Q: What does LDA give for GaCuSrBa [R3m]?
A: The density of states within about 0.2 eV of the Fermi level is 0.856 states/eV per atom and the mean Fermi velocity is 2.693 10⁵ m/s.

Task: estimate the r2SCAN result for RhSrSb [P63/mmc].
Answer: density of states within about 0.2 eV of the Fermi level 0.870 states/eV per atom, Drude plasma energy (mean over directions) 4.670 eV, Drude plasma energy (in the basal plane) 5.491 eV, Drude plasma energy (along c) 2.264 eV, resistivity times mean free path, ρλ (mean over directions) 13.27 10⁻¹⁶ Ω m² and resistivity times mean free path, ρλ (in the basal plane) 10.17 10⁻¹⁶ Ω m²

Task: estimate the PBEsol result for In2AlGaSe4 [I-42m].
Answer: density of states within about 0.2 eV of the Fermi level 0.057 states/eV per atom

Task: estimate the LDA result for Pb2AuNi [P-3m1] (-3.6% biaxial strain in the (10-10) plane).
Answer: density of states within about 0.2 eV of the Fermi level 0.506 states/eV per atom, mean Fermi velocity 7.511 10⁵ m/s and mean in-plane stress, positive in tension -4.862 GPa

Q: What does OFR2 give for Ta4AuC2P [P-6m2]?
A: The density of states within about 0.2 eV of the Fermi level is 0.375 states/eV per atom.

Task: estimate the rVV10 result for TlPtF6 [C2/m] (remark: doubtful: it relaxed to a cell whose proportions differ from the given one's by over 8%).
Answer: density of states within about 0.2 eV of the Fermi level 0.268 states/eV per atom, shear modulus (Hill average) 17.08 GPa, Young's modulus (Hill average) 45.10 GPa and Poisson's ratio (Hill average) 0.321

Q: What does r2SCAN+rVV10 give for PtIrScZn [F-43m]?
A: The density of states within about 0.2 eV of the Fermi level is 0.286 states/eV per atom, the mean Fermi velocity is 4.459 10⁵ m/s, the Drude plasma energy (mean over directions) is 3.752 eV and the resistivity times mean free path, ρλ (mean over directions) is 23.97 10⁻¹⁶ Ω m².

Q: What does LDA give for Al5Ag3 [Pmm2]?
A: The density of states within about 0.2 eV of the Fermi level is 0.291 states/eV per atom.